DFT results

| crystal | space group | system | method | remark | result |
|---|---|---|---|---|---|
| Na3IrCl6 | P21/c | - | DFT (r2SCAN) | - | Ir-site V_zz -1.21 ×10²¹ V/m²; asymmetry parameter of the electric field gradient at Ir 0.63; magnitude of C_Q(Ir) 23.8 MHz; highest pure quadrupole resonance frequency of iridium 12.7 MHz |
| calcite CaCO3 | R-3c | at 300 K | DFT (r2SCAN) | - | lattice thermal conductivity along the a axis within a single 100 nm grain 3.2 W/m·K; lattice thermal conductivity along the b axis within a single 100 nm grain 3.2 W/m·K; intragrain lattice thermal conductivity along c for a grain size of 100 nm 3.4 W/m·K |
| monoclinic LaTaO4 | - | La vacancy | r2SCAN with HSE06 band edges | - | number of unpaired electrons in the +1 charge state 0.00 |
| monoclinic BaW2TeO9 | P21, monoclinic | Te-on-W antisite, position 2a, x/a = 0.28, y/b = 0.52, z/c = 0.26 | r2SCAN with HSE06 band edges | - | ZPL (h⁺ capture at q = -2) 2.81 eV; classical hole capture barrier from the configuration coordinate diagram (initial charge -2) 0.38 eV; E_em (radiative h⁺ capture, initial charge -2) 1.44 eV |
| Ti4CrRh3 | P4/mmm | - | r2SCAN + SOC | - | magnetic anisotropy energy density 0.0065 MJ/m³; E_MAE 0.0047 meV per magnetic atom |
| hexagonal La10Si8O3(10-10)/SiO2(100) (I-42d) interface | - | - | r2SCAN+rVV10 | - | interface dipole potential step ΔV -1.29 eV |
| hexagonal SrPtSb | P63/mmc, hexagonal | - | r2SCAN+rVV10 | - | light transmittance τ_v of a 10 nm layer 51 % |
| tetragonal In2AsP | P-4m2, tetragonal | neutral In vacancy, In-rich | r2SCAN+rVV10 | ends as As on In's site beside a vacancy of As | formation energy 3.6 eV |